Task: estimate the PBEsol result for Ta3WC2 in P-3m1 (P-3m1 order with 12% unlike pairs).
Answer: formation energy -0.51 eV/atom

Task: estimate the RPBE result for Ni$_{7}$PtGe$_{2}$Si$_{6}$ in Pm (+1.2% biaxial strain in the (010) plane).
Answer: calculated band gap 0.00 eV

Task: estimate the PBEsol result for Ag$_{3}$InO$_{2}$ in R-3m (at 7.5 GPa).
Answer: volume 16.5 Å³/atom

Task: estimate the PW91 result for YScAl2O6 in P21/c (remark: doubtful: it includes the strain energy of another functional's geometry).
Answer: formation energy -3.19 eV/atom